Calculated properties

formula & symmetry & method & elastic stiffness constant C$_{44}$ [GPa] & Poisson's ratio from the Hill-averaged bulk and shear moduli & Vickers hardness predicted by an empirical model [GPa] & longitudinal wave velocity of the polycrystalline aggregate [km s⁻¹] & polycrystalline transverse sound velocity [km s⁻¹] & θ$_D$ from the mean sound velocity [K] \\
\hline
trigonal InAlPSb & P3m1 & PBE+D3(BJ) & 22.70 & 0.283 & 4.421 & 4.660 & 2.563 & 282.0 \\
CuPt-ordered InGaSb$_2$ & R3m & DFT (PBEsol) & 21.65 & 0.283 & 3.547 & 3.713 & 2.044 & 214.5 \\